| Crystal | Space group | Case | Functional | Remark | Transverse ordinary magnetoresistance Δρ/ρ0 (three-axis mean, B × mean free path = 100 T·nm) [%] | Transverse ordinary magnetoresistance Δρ/ρ0 (three-axis mean, B × mean free path = 1000 T·nm) [%] | Orbital Δρ/ρ (B ∥ I, three-axis average, Bℓ = 100 T nm) [%] | Orbital Δρ/ρ (B ∥ I, three-axis average, Bℓ = 1000 T nm) [%] |
|---|---|---|---|---|---|---|---|---|
| Ni3Pb2S2 | R-3m | r2SCAN structure | r2SCAN + Boltzmann transport with a constant mean free path | not checked against measurements | 3.1 | 100 | 1.3 | 22 |
| LiIrGa2 | Fm-3m | r2SCAN structure | PBEsol + Boltzmann transport with a constant mean free path | not checked against measurements | 0.38 | 16 | 0.30 | 11 |